We ran DFT-r2SCAN on copper chromium hafnium sulfide (CuCrHfS₄) [P2₁/m] and found that its average QTAIM charge of Cu is 0.58 e, its average QTAIM charge of Cr is 1.39 e, its average QTAIM charge of Hf is 2.17 e and its average QTAIM charge of S is -1.03 e.
We ran r2SCAN+U on calcium copper iridium oxide (CaCuIrO₅) [P-1] and found that its average QTAIM charge of Ca is 1.63 e, its average QTAIM charge of Cu is 1.21 e, its average QTAIM charge of Ir is 2.26 e and its average QTAIM charge of O is -1.02 e.